First-principles data

According to r²SCAN, Ru2Ag3LiO6 [C2/m] (at 300 K) has a 50% thermal conductivity accumulation frequency at 100 nm grain size of 74 1/cm and a 90% thermal conductivity accumulation frequency at 100 nm grain size of 194 1/cm.
According to r2SCAN+rVV10, AuSrBaN [Cmcm] (at 300 K) has a 50% thermal conductivity accumulation frequency at 100 nm grain size of 96 1/cm and a 90% thermal conductivity accumulation frequency at 100 nm grain size of 269 1/cm.
At the r²SCAN level, Sr9Cu2Zn4O14 [C2/m] (at 300 K) shows a 50% thermal conductivity accumulation frequency at 100 nm grain size of 61 1/cm and a 90% thermal conductivity accumulation frequency at 100 nm grain size of 159 1/cm.
At the r²SCAN level, TaYbSr2O6 [P21/c] (at 300 K) shows a 50% thermal conductivity accumulation frequency at 100 nm grain size of 70 1/cm and a 90% thermal conductivity accumulation frequency at 100 nm grain size of 200 1/cm.